## Lu substituting for W in free-standing monolayer 2H-WS₂
rev-vdW-DF2 results
remark: such values missed their lab check
(-1/-2) double acceptor level above the valence band: 1.89 eV
(-1/-2) double acceptor level below the conduction band: -0.02 eV
(-1/-2) transition level referenced to vacuum: -4.04 eV

## Ga-Zn-O in the amorphous phase (Ga:Zn at. ratio 5:1), Zn atom (bonded to 4 O; 3.72 Å from the defect) at an O vacancy (charge 0; the missing O was bonded to 1 Ga and 2 Zn; nearest metals Ga at 1.5 Å, Zn at 1.6 Å, Zn at 2.5 Å, Ga at 3.2 Å and Ga at 3.5 Å)
HSE06 on r2SCAN geometries results
remark: such values missed their lab check; a learned potential made the glass
electric quadrupole interaction constant C_Q(⁶⁷Zn): -21.1 MHz

## cubic HfC (hafnium carbide) in Fm3̄m, cubic, F bound to the Hf vacancy, F with 5 Hf and 1 C neighbors, host C shifted to off-lattice positions
r2SCAN results
remark: rough, from a coarse k-mesh
Ω_rel: 2.7 Å³

## interfacial diffusion of Cl at the Mo(110)/Ru(0001) coincidence interface, 15:16 surface unit cells, twist angle 24.7°, in-plane strain in Ru of 3% and 0.9%
RPBE results
remark: the same calculation in r2SCAN missed its lab check; an idealized interface
energy of Cl in the substitutional position above its ground-state configuration there: 0.00 eV
energy of the Cl–vacancy complex on Mo sites above the most stable Cl configuration there: 1.09 eV
ΔE of the Cl interstitial or interstitialcy vs. the most stable Cl configuration there: 1.80 eV

## tetragonal TiAl (titanium aluminide) in P4/mmm, tetragonal, suspended (110)-oriented film, 2.95 nm in thickness,, 21 atomic monolayers, Al termination top and bottom, 4-atom cell indexing
r2SCAN results
remark: magnetic here, unlike the bulk, perhaps spuriously; functionals differ widely on its moments
Fermi-level DOS per atom: 0.647 states/(eV atom)

## diffusion of the pair of substitutional As and a vacancy on Si sites along the (011) twin boundary in C54 TiSi2, with a the shortest axis and c the longest
r2SCAN results
remark: not checked against measurements
migration energy along [100]: 1.36 eV
migration energy along [011̄]: 1.30 eV
lowest-direction migration energy relative to bulk: 0.60 eV
migration barrier in the easiest direction minus the bulk's, plus the segregation energy: 0.02 eV

## Ti2AlC in P63/mmc, Ni on C's site
r2SCAN results
remark: not checked against measurements
dissolution energy of Ni with bulk Ni and diamond as reference states: 3.33 eV

## BN in F-43m, C on B's site next to a vacancy of B, charge -1, spin 1/2, about Cs symmetry, nucleus: N with 4 B at 1.56 to 1.59 Å, 2.43 Å from the atom with the most spin
HSE06 results
¹⁴N A-tensor eigenvalue of smallest magnitude: 5.27 MHz
¹⁴N HFC principal value A_ii (second largest in magnitude): 5.36 MHz
largest-magnitude principal value of the ¹⁴N hyperfine tensor: 12.7 MHz
core polarisation term of the ¹⁴N isotropic HFCC: -2.22 MHz

## interstitial C near the nitrided SiO₂/4H-SiC(112̄0) interface, 0.9 Å into the 4H-SiC from interface 2, bonded to 1 O at charge +2, bonded to 1 N + 3 Si at charge -2, Fermi level at the VBM of 4H-SiC, against graphite
HISS results
remark: one site in one model; not converged with the cell's size; its depth differs with its charge; not checked against measurements
E^f (q = +2): 3.29 eV

## Ta(110) (clean surface), surface Ta atom (bonded to 10 Ta, and to Si of the adsorbate; level with the adsorbate-free surface's top heavy atom) beside the adsorbed product of the step SiH2Cl2 → SiH2Cl* + Cl*, surface coverage 0.81 nm⁻²
r2SCAN+rVV10 results
remark: the product may have lower forms
shortest Ta–Ta bond: 2.79 angstrom
longest Ta-Ta bond distance: 3.37 angstrom
substrate–adsorbate bond distance d(Ta–Si): 2.67 angstrom

## additional He atom in a-Ti₃₇Al₂₇C₃₆, in one cell, at the most stable site, with nearby atoms Ti 1.99, C 2.57, C 2.63 Å away, without zero-point energy
PBEsol on rescaled r2SCAN geometries results
remark: not checked against measurements; a site's energy may be too low, if the glass itself settled; a cell of the glass isn't fully settled; a most stable site has a host atom moved to another place, and a lower one may have been missed; a learned potential made the glass
E_sol per atom at the most stable site, He gas reference: 1.35 eV

## CH₃CH₂I* → CH₃CHI* + H* on Ru(0001) with 2.9 trimethylenemethane units per nm² preadsorbed, 1.02 nm² cell, tmm: trimethylenemethane
r2SCAN+rVV10//rev-vdW-DF2 results
remark: the same calculation in rev-vdW-DF2 missed its lab check on clean surfaces' barriers; it binds differently on the clean surface; the clean surface's value is doubtful; further bonds break past the saddle
ΔΔE_TS (covered − clean, each vs. gas phase): 2.32 eV

## cubic ordered Ga₀.₈₇₅Al₀.₁₂₅As in F4̄3m, cubic, Pb substitutional on Ga, ordered alloy, Wyckoff position 4a, coordinated by 4 As at an average distance of 2.46 Å
DD-RSH-CAM results
remark: spin-orbit coupling matters here, and is left out; a charge may not be stable; this method missed its lab check
(+1/0) donor level above the valence band: 1.48 eV
donor ionization energy (+1/0): 0.23 eV
acceptor ionization energy (0/-1): 1.70 eV
(0/-1) acceptor level below the conduction band: 0.01 eV

## cubic ZrN (zirconium nitride) in Fm3̄m, cubic, pure shear stress on the (001) plane in the [100] direction
r2SCAN results
τ_true at shear strain γ = 1.4%: 1.77 GPa
τ_true at shear strain γ = 3.5%: 4.42 GPa
τ_true at shear strain γ = 7%: 9.01 GPa
τ_true at shear strain γ = 10.5%: 13.8 GPa
τ_true at shear strain γ = 14%: 18.6 GPa
τ_true at shear strain γ = 17.5%: 23.1 GPa

## amorphous indium gallium zinc oxide with an atomic ratio of In:Ga:Zn = 3:2:1, H atom (neighbours In at 1.85 Å (which has 5 O), In at 1.89 Å (5 O); nearest O at 2.43 and 2.45 Å) at interstitial H (charge -1; as H on metal; nearest metals In at 1.9 Å, In at 1.9 Å, Zn at 2.3 Å, In at 2.7 Å and Ga at 3.3 Å)
LAK on r2SCAN geometries results
remark: such values missed their lab check, which had only other elements; a learned potential made the glass; usually not the lowest form at this charge
C_Q(²H): 0.050 MHz
asymmetry η_Q of the quadrupole coupling tensor: 0.67

## In-Ga-O in the amorphous phase (In:Ga at. ratio 2:1), Ga atom (bonded to 5 O; 2.45 Å from the defect) at interstitial H (charge +1; as a hydroxyl; nearest metals In at 2.3 Å, Ga at 2.4 Å, Ga at 2.7 Å, In at 3.0 Å and In at 3.2 Å)
r2SCAN results
remark: such values missed their lab check; a learned potential made the glass
⁷¹Ga C_Q: -17.4 MHz
asymmetry η_Q of the quadrupole coupling tensor: 0.85

## isolated Ge adatom on the clean (001) surface of tetragonal β-Mo₂N-type W₂N
r2SCAN+rVV10 results
remark: not checked against measurements; the slab's magnetism may be an artefact; the surface is metastable, as it has a lower form
adsorption energy referenced to the isolated gas-phase atom (negative if bound): -5.623 eV

## Br-terminated Ge(100)-(2×1) (one Br per dimer atom), etch step (*Ge)GeBr3 + HBr(g) → *GeH + GeBr4(g) (HBr breaking the last Ge-Ge back bond; once the site has reacted with 2 HBr), lateral cell size: 1.28 nm²
rev-vdW-DF2//r2SCAN+rVV10 results
remark: not checked against measurements; includes the strain of a crowded layer
pre-reaction adsorption energy (negative = favorable): -0.19 eV

## wurtzite Al0.67Sc0.33N with Y on 16.7% of the cation sites, (0001) film at +2% biaxial strain, one quasi-random Al24Sc16Y8N48 cell
r2SCAN+rVV10 results
average in-plane stress (positive = tensile, negative = compressive): 3.8 GPa

## cubic ScAl in Pm3̄m, cubic, freestanding 1.08-nm-diameter nanowire oriented along the [100] direction, modeled as a periodic Al₈Sc₈ cell of 16 atoms
PBEsol on rescaled r2SCAN geometries results
remark: functionals differ widely on its moments; its moments gain little, and may vanish with more k-points
maximum magnetic moment per atomic site: 0.00 Bohr magnetons

## non-crystalline SiOCN with 11 atom % H (represented by Si₄₀O₄₀N₁₈C₁₀H₁₄), reaction Si-C + HCl → Si-Cl + H-C of one molecule with one Si-C bond, one representative site, d(Si–C) = 1.88 Å, attacked Si bound to 2 O + 2 C, leaving C to 2 H + 2 Si, ∠Si–C–X = 106°, 107°, 120°
transition-state theory on r2SCAN+rVV10 results
remark: not checked against measurements; the glass is a bond-switching model; may be several orders of magnitude too high; no tunnelling or back reaction
intrinsic rate constant at 25 °C with the molecule in place at the bond (log10 of the value in s⁻¹): -20.7
base-10 logarithm of the per-bond reaction rate in s⁻¹ under equilibrium with the gas phase (p = 1 bar, T = 25 °C): -20.9

## the gas-phase dissociative electron attachment e⁻ + SbCl2(NiPr2) → SbCl2⁻ + NiPr2
PBE0-D3(BJ)//ωB97X-D3(BJ) results
remark: not checked against measurements; a ground state's spin is unsure
thermochemical onset at 0 K: 0.52 eV

## zinc-blende ZnS in F-43m, Pb on Zn's site, in its lowest form at each charge
HSE06 results
remark: not checked against measurements
defect level E(+2/+1) − E_v, hydrostatic strain with ΔV/V₀ = -1.5%: 0.644 eV
defect level E(+2/+1) − E_v, hydrostatic strain with ΔV/V₀ = +1.5%: 0.651 eV
(+2/+1) charge transition level above the VBM at -2% biaxial strain in the (001) plane: 0.585 eV
(+2/+1) charge transition level above the VBM at +2% biaxial strain in the (001) plane: 0.555 eV
defect level E(+2/+1) − E_v, uniaxially stressed along [110] to -1% strain: 0.603 eV
defect level E(+2/+1) − E_v, uniaxially stressed along [110] to +1% strain: 0.621 eV

## a free-standing (101) film of 8 cation layers cut from polar orthorhombic (Pca21) Hf0.5Zr0.5O2, polar axis c, Hf and Zr in alternate planes, with 1 × (O added as a peroxide) on each face per 37 Å² cell
one-shot HSE06 on r2SCAN+rVV10 orbitals and geometries results
remark: not checked against measurements; includes the effect of the field from its faces' net charge; the bare film is only metastable; it may have no barrier to the lower form; only metastable
ΔE per O added as peroxide (from bare film + O₂, ΔE < 0 favourable): -0.173 eV